Computed values

According to r²SCAN, Hg$_5$ZnS$_3$Se$_3$ (space group P3m1, no. 156) has a lattice parameter along the a axis of 4.214 angstrom, a length of lattice vector c of 20.85 angstrom, a density ρ of 7.258 g/cm³ and a mean distance to the closest neighbouring atom of 2.545 angstrom.
At the AM05 level, RbLiRhF$_6$ (space group P312, no. 149) shows a bulk modulus B of 22 GPa.
At the r²SCAN0 level, Cd4HgS4Te (space group Cm) (+1.6% biaxial strain in the (001) plane) shows a computed E$_g$ of 1.91 eV.
According to r²SCAN+D3(BJ), C2H12Ga2N2 (space group P21/c) (at 0.5 GPa) has a volume per atom of 9.0 A^3/atom.
According to PET-OMat-S (machine-learned potential), TaMnC (space group P$\bar{6}$2m, no. 189) has an arithmetic mean of the Voigt and Reuss shear moduli of 189.2 GPa, an aggregate Young's modulus Y (VRH) of 473.9 GPa, an elastic stiffness constant C$_{11}$ of 565.5 GPa, an elastic stiffness constant C$_{12}$ of 187.3 GPa, an elastic stiffness constant C$_{13}$ of 210.2 GPa and an elastic stiffness constant C$_{33}$ of 522.5 GPa.
At the SevenNet-0 (machine-learned potential) level, Rb$_2$TeO$_2$F$_4$ (space group I4/m, no. 87) shows an arithmetic mean of the Voigt and Reuss shear moduli of 6.05 GPa, an aggregate Young's modulus Y (VRH) of 15.29 GPa, an elastic stiffness constant C$_{11}$ of 15.66 GPa, an elastic stiffness constant C$_{12}$ of 5.90 GPa, an elastic stiffness constant C$_{13}$ of 7.86 GPa and an elastic stiffness constant C$_{33}$ of 26.66 GPa.
At the GGA-PBEsol level, SrO$_2$ (space group Pnma, no. 62) shows a computed smallest valence-to-conduction band gap at the same k-point of 2.887 eV.
According to GGA-PBEsol, CuV$_4$AlTe$_8$ (space group P$\bar{4}$2m, no. 111) has an enthalpy of formation of 0.02 eV/atom.
At the GGA-PBEsol level, K2SCl4Br2 (space group I4/mmm) shows an average electronic part of the relative permittivity of 4.343, a directionally averaged long-wavelength refractive index of 2.084 and a linear birefringence (e-ray index minus o-ray index) of 0.183.
At the GGA-PBEsol level, Pb2AlTaO6 (space group Fm-3m) shows an electron effective mass m* of 0.26 m₀.
At the SevenNet-0 (machine-learned potential) level, Ti6MoCo5 (space group Immm) shows an arithmetic mean of the Voigt and Reuss shear moduli of 31.76 GPa, an aggregate Young's modulus Y (VRH) of 89.88 GPa, a VRH Poisson's ratio of 0.415, a polycrystalline longitudinal sound velocity of 5.626 km s⁻¹, a shear sound speed (polycrystalline) of 2.145 km s⁻¹ and an elastic Debye temperature θ$_D$ of 303.6 K.
At the GGA-PBEsol level, YSc$_2$Si$_4$ (space group Immm, no. 71) shows a bulk modulus B of 106 GPa.
According to WC, Sr3In3Ge2TaO14 (space group P321) has an electron effective mass m* of 0.39 m₀.
At the r²SCAN level, InAl$_2$B$_2$BiSb$_4$ (space group Imm2, no. 44) shows a longest Bi bond length in the first coordination shell of 2.822 angstrom.
At the PET-OMat-S (machine-learned potential) level, TiAg$_6$Al$_5$ (space group Cmmm, no. 65) shows a bulk modulus B of 92 GPa.
At the r²SCAN level, ScMnPb (space group P4/nmm, no. 129) (remark: doubtful) shows a bulk modulus B of 72 GPa.